Calculated properties

Ag$_{5}$Fe$_{4}$Ga$_{3}$Se$_{12}$ [I$\bar{4}$] was studied in r2SCAN, where its mean atomic volume equals 24.3 Å³ per atom. Within r2SCAN, Sc$_{2}$Fe$_{2}$I [P6$_{3}$/mmc] is found to have a maximum on-site magnetic moment of 1.54 Bohr magnetons, a μ$_{0M}$ of 0.00 T, an abs(P(E$_{F}$)) of 0.00 % and an energetic preference for ferromagnetism over the lowest-lying alternative ordering of -5 meV per magnetic atom. Within HSE06, Na$_{3}$Er$_{4}$CuPd$_{24}$O$_{32}$ [Imm2] is found to have a mean atomic volume of 11.7 Å³ per atom. Within r2SCAN, MoOsB$_{2}$ [Pmc2$_{1}$] is found to have a K$_{0}$ of 339 GPa.